According to r²SCAN, cubic AlIn7Sb8 in F-43m, no. 216 has a mean static relative permittivity εs of 16.3, an average polar phonon energy of 23 meV and a mean phonon frequency of 16 meV.

At the r2SCAN+U level, the V 2p3/2 core level of MgV2O4 in I41/a shows a binding energy with respect to the top of the valence band of 514.63 eV.

At the r²SCAN level, monoclinic La2SiO5 in P2_1/c, no. 14 shows an rms vibrational amplitude of La in the a direction at 298 K of 0.072 Å, a u_rms(La) along b at 298 K of 0.071 Å, a root-mean-square displacement of lanthanum along the c axis at 298 K of 0.081 Å, an rms vibrational amplitude of Si in the a direction at 298 K of 0.074 Å, a u_rms(Si) along b at 298 K of 0.066 Å and a root-mean-square displacement of silicon along the c axis at 298 K of 0.067 Å.

At the r²SCAN level, monoclinic Pd2BaS4 in P2_1/m, no. 11 shows a dE_g/dT at 300 K of -0.42 meV/K, a zero-point renormalization of the band gap of -86 meV, a ΔEg at 300 K relative to the static-lattice gap of -175 meV, a change in band gap from 0 to 300 K of -89 meV and a mean ε∞ of 9.00.

At the r²SCAN level, SmB3O6 in C2/c (at 600 K) shows a median vg of heat-carrying phonons along the direction of lowest κ of 2.2 km s⁻¹ and a median phonon scattering time for heat-carrying modes in the direction of poorest heat conduction of 1.9 ps.

According to HSE06 + spin-orbit coupling, monoclinic Pt2BaP3 in P2_1/c, no. 14 has an intrinsic Seebeck coefficient along the least conductive principal axis at 300 K of -101 μV/K, an intrinsic Seebeck coefficient along the least conductive principal axis at 600 K of -219 μV/K and an intrinsic Seebeck coefficient along the least conductive principal axis at 900 K of -201 μV/K.

According to r²SCAN, Ta5Ge3 in I4/mcm (at 600 K) has a frequency below which phonons contribute 50% of κL of 67 1/cm and a frequency below which phonons contribute 90% of κL of 186 1/cm.

At the r2SCAN+rVV10 and r2SCAN level, Bi(HSeO3)(SeO3) in Cc (remark: signs depend on the cell's orientation) shows a piezoelectric coefficient e11 of 0.02 C/m², a piezoelectric coefficient e12 of -0.09 C/m², a piezoelectric coefficient e13 of 0.28 C/m², a piezoelectric coefficient e15 of 0.19 C/m², a piezoelectric coefficient e24 of -0.03 C/m² and a piezoelectric coefficient e26 of -0.11 C/m².

According to r²SCAN, UWB4 in Cmmm has a F_vib(50 K) of 83 meV atom⁻¹, a F_vib(100 K) of 82 meV atom⁻¹, a F_vib(200 K) of 75 meV atom⁻¹, a F_vib(298 K) of 61 meV atom⁻¹, a F_vib(600 K) of -12 meV atom⁻¹ and a F_vib(1000 K) of -162 meV atom⁻¹.

According to r2SCAN+rVV10, monoclinic SnCa2SrSe4 in P2/m, no. 10 (at 300 K) has a cubic anharmonic force as a percentage of the harmonic force at classical thermal displacements of 20, a 4ph percentage of the scattering rate of heat-carrying modes of 19 and a Wigner coherence term as a percentage of total κL of 15.

At the HSE06 + spin-orbit coupling level, electrons in Na2CaP4O12 in P4/nbm shows an absolute Seebeck coefficient S(T = 600 K) at doping level N = 1e+18 cm⁻³ of -496 μV/K, an absolute Seebeck coefficient S(T = 600 K) at doping level N = 1e+19 cm⁻³ of -300 μV/K and an absolute Seebeck coefficient S(T = 600 K) at doping level N = 1e+20 cm⁻³ of -126 μV/K.

At the r2SCAN + spin-orbit coupling level, monoclinic SbAsSe3 in P2_1/m, no. 11 (remark: The undoped crystal's own electrons and holes change the coefficient by 10 μV/K or more up to 10¹⁹ per cm³ at 600 K and up to 10²⁰ at 900 K, and the second set's often at heavier doping and lower temperature too. Those values, of which some even have their sign reversed, hang on the gap, and on giving electrons and holes the same relaxation time. r2SCAN usually makes a gap too narrow. HSE06 gives these bands a gap of 0.54 eV) shows an electrical conductivity divided by relaxation time (undoped, third-best conducting axis, 300 K) of 0.0031 ×10¹⁸ per Ω m s, an electrical conductivity divided by relaxation time (undoped, third-best conducting axis, 600 K) of 0.22 ×10¹⁸ per Ω m s and an electrical conductivity divided by relaxation time (undoped, third-best conducting axis, 900 K) of 1.2 ×10¹⁸ per Ω m s.

According to r2SCAN+U, tavorite LiNiSO4F has an rms vibrational amplitude of S in the a direction at 298 K of 0.071 Å, a u_rms(S) along b at 298 K of 0.078 Å, a root-mean-square displacement of sulfur along the c axis at 298 K of 0.095 Å, an rms vibrational amplitude of O in the a direction at 298 K of 0.095 Å, a u_rms(O) along b at 298 K of 0.106 Å and a root-mean-square displacement of oxygen along the c axis at 298 K of 0.119 Å.

According to r²SCAN, orthorhombic GaLa2P in Cmcm, no. 63 has a plasma frequency of 2.3 eV, a ⟨v_F²⟩^(1/2) of 0.34 ×10⁶ m/s, an ω_log of 12 meV, a root-mean-square phonon energy ħω_2 weighted by electron–phonon coupling of 15 meV, a λ⟨(ħω)²⟩ of 79 meV² and a phonon energy at which the cumulative electron-phonon coupling λ(ω) reaches half its total of 11 meV.

According to HSE06 + spin-orbit coupling, holes in trigonal Cu3YS3 in P-31m, no. 162 has a peak relaxation-time-normalized power factor at 300 K of 13 ×10¹⁰ W/(m K² s), a peak relaxation-time-normalized power factor at 600 K of 36 ×10¹⁰ W/(m K² s) and a peak relaxation-time-normalized power factor at 900 K of 57 ×10¹⁰ W/(m K² s).

At the HSE06 + spin-orbit coupling level, holes in wurtz-kesterite ZnAg2SiS4 shows an absolute Seebeck coefficient S(T = 600 K) at doping level N = 1e+18 cm⁻³ of 679 μV/K, an absolute Seebeck coefficient S(T = 600 K) at doping level N = 1e+19 cm⁻³ of 482 μV/K, an absolute Seebeck coefficient S(T = 600 K) at doping level N = 1e+20 cm⁻³ of 297 μV/K and an absolute Seebeck coefficient S(T = 600 K) at doping level N = 1e+21 cm⁻³ of 156 μV/K.